DFT results

Task: estimate the PET-MAD-S 1.6 (machine-learned potential) result for orthorhombic Mo5 Nb1 Ti3 (#44).
Answer: transverse speed of sound in a polycrystal 2.420 km/s and elastic Debye temperature 320.1 K